DFT results

CrMg₃N₃ (#63) | r2SCAN meta-GGA | formation enthalpy -0.82 eV per atom
FeVB₃ (#63) | r2SCAN meta-GGA | bare Drude plasma energy 3.29 eV | minimum unscreened ħω_p over polarizations 2.21 eV | opaque-surface solar absorptance α_sol 44 % | visible light transmittance of a 10 nm film 21 % | width of the photon-energy range with hyperbolic dispersion 0.00 eV | absorptive part ε2 of the interband dielectric function averaged from 800 to 2500 nm 34
Al₂Au₃Ag₂ (#12) | r2SCAN meta-GGA | shortest Au–Al distance 2.55 angstrom | shortest Ag–Al distance 2.75 angstrom
Al₅Mn₃ (#65) | r2SCAN meta-GGA | formation enthalpy -0.28 eV per atom
Cs2TcICl5 (I4mm) | r2SCAN+rVV10 | magnetic moment per atom 0.00 μ_B/atom
NiCdK₂Cl₆ (#166) | r2SCAN+U+rVV10 | magnetic moment per atom 0.00 μ_B/atom
Al₈Rh₂Fe (#71) | r2SCAN meta-GGA | shortest Fe–Al distance 2.49 angstrom | shortest Rh–Al distance 2.55 angstrom
GaZnPdRu (#47) | r2SCAN meta-GGA | absorptive part ε2 of the interband dielectric function averaged from 800 to 2500 nm 17
K5EuTaP4 (Cc) | r2SCAN+rVV10 | average Bader volume of K 22.9 Å³ | average Bader volume of Eu 23.5 Å³ | average Bader volume of Ta 16.4 Å³ | average Bader volume of P 42.1 Å³
In₉Au₄Ca₁₁ (#65) | r2SCAN meta-GGA | plasma frequency ωp 3.52 eV | rms electron group velocity at EF 5.33 ×10⁵ m/s | ρ·λ 24.1 ×10⁻¹⁶ Ω m² | plasma frequency along the direction where it is lowest 1.99 eV | ωp,max 5.17 eV | ρλ product along the best axis 12.7 ×10⁻¹⁶ Ω m²
InAgY₃ (#63) | r2SCAN meta-GGA | number of electrons per f.u. not assigned to any atom 0.25
Pt₅Pd₄ (#71) | r2SCAN meta-GGA | shortest Pd–Pd bond length 2.76 angstrom | shortest Pt–Pt bond length 2.76 angstrom
ZnCu₃Sr₂Ge₄ (#115) | r2SCAN meta-GGA | copper 3d occupation number per atom 9.7 | copper 3d band centre (filled states only, Fermi level at zero) -3.30 eV | zinc 3d occupation number per atom 10 | zinc 3d band centre (filled states only, Fermi level at zero) -7.44 eV | germanium 4s occupation number per atom 1.6 | germanium 4s band centre (filled states only, Fermi level at zero) -8.43 eV
GaIr₆Sc₅ (#71) | r2SCAN meta-GGA | ρλ product along the least favorable axis 68.0 ×10⁻¹⁶ Ω m²
LiMoS2 (P-1) | r2SCAN meta-GGA | molybdenum 4d occupation number per atom 5.2 | centroid of the occupied Mo 4d PDOS (E_VBM = 0) -2.97 eV | sulfur 3p occupation number per atom 4.6 | centroid of the occupied S 3p PDOS (E_VBM = 0) -4.05 eV
MgHf4Rh5 (P4/mmm) | r2SCAN meta-GGA | reflectance (λ = 450 nm) 34 % | reflectance (λ = 550 nm) 40 % | reflectance (λ = 633 nm) 50 % | reflectance (λ = 650 nm) 53 %